Calculated properties

| compound | system | functional | remark | electron affinity [eV] |
|---|---|---|---|---|
| ordered MoS1.5Se0.5 | free-standing 2D crystal, under an in-plane biaxial strain of +1% | DFT (PBEsol) | doubtful | 4.4 |